Computed values

YbNpP2O8 [#5] | HSE06 | calculated bandgap 0.6 eV
zinc telluride [#164] | HSE06 | calculated bandgap 1.8 eV; vs experiment: ZnTe (phase not stated): band gap 2.26 eV (300 K, direct; zincblende and wurtzite not distinguished)